Simulation summary

According to rev-vdW-DF2, atomic H adsorbed on Si-terminated Mo3Si(110) precovered with 8.9 F per nm² (1.35 nm² cell) (remark: the surface itself rearranges) has a shortest bond from adsorbate H to surface Mo of 1.91 Å.
According to rev-vdW-DF2, the H adatom on acetylacetonate-covered Mo(321) (2.4 ligands nm⁻²) (1.67 nm² cell, acac: acetylacetonate) has a shortest bond from adsorbate H to surface Mo of 1.86 Å.